Computed values

crystal, case, functional, remark, "Zn 1s binding energy shift in the initial-state approximation, relative to the Zn mean in the pristine film [eV]", "Zn 1s binding energy shift in the initial-state approximation, relative to the same atom without the defect [eV]"
amorphous InGaZnO4, "Zn atom (bonded to 4 O; 3.24 Å from the defect) at an O vacancy holding one H (charge -1; as H on metal; the missing O was bonded to 2 Ga and 1 Zn; nearest metals Ga at 1.6 Å, Zn at 1.6 Å, Ga at 1.9 Å, Zn at 3.6 Å and Ga at 3.8 Å)", DFT-r2SCAN, "not checked against measurements; a learned potential made the glass; metals trap two of the electrons, and in HSE06 such forms are almost never as stable as charge +1; includes a lasting rearrangement of the glass; without the cell's charged background, about 0.2 eV higher per unit of positive charge; with the core hole its sign may differ", 0.06, 0.17